First-principles data

When a Co dopant on a Zn site (CoZn) in cubic zinc sulphide is calculated with r2SCAN with HSE06 band edges (remark: a further charge may be stable; this method missed its lab check), the most positive stable charge state is 0.00 e and the lowest stable net charge is -1 e.
When a Ga atom (bonded to 2 O at 1.85 to 1.88 Å and 2 As at 2.43 to 2.44 Å; 1.9 Å from the defect's centre; 1.0 Å into the In0.5Ga0.5As from the interface) at an O vacancy (charge 0; at the interface) in a stack of Al2O3 on the cation-terminated In0.5Ga0.5As(001) surface is calculated with HSE06 ΔSCF (remark: atoms' shifts narrowly missed their lab check; one small model of the interface; the alloy is an ordered stand-in; includes a wider rearrangement of the stack; its carriers may lie in a trap of the stack's own; atoms move off their sites), the Ga 2p binding energy shift with respect to the same atom without the defect is -0.22 eV.